Simulation summary

r2SCAN+rVV10 predicts that a short-circuited thin-film capacitor of (001)-oriented P4mm BaTiO3 contacted by the MoO2 planes of two SrMoO3(001) electrodes (17 cation planes thick, ending in BaO, cubic perovskite SrMoO3 strained to fit the film, abrupt single-domain model, at the interface that the polarization points away from) (remark: not checked against measurements) has a N_contacts/A for Ba(film)–Mo(electrode) of 25.4 per nm², a shortest Ba(film)–Mo(electrode) distance of 3.51 Å, an interatomic distance averaged over Ba(film)···Mo(electrode) contacts of 3.51 Å, a N_contacts/A for Ba(film)–Sr(electrode) of 6.4 per nm², a shortest Ba(film)–Sr(electrode) distance of 4.07 Å and an interatomic distance averaged over Ba(film)···Sr(electrode) contacts of 4.07 Å.